Q: What does r2SCAN with semicore states give for an O atom (bonded to 4 In at 2.09 to 2.39 Å) in a-InGaZnO4 cooled at a rate of 3 × 10¹² K/s (defect-free, melt-quenched sample 3) (remark: such values missed their lab check; a learned potential made the glass)?
A: The C_Q(¹⁷O) is 2.42 MHz.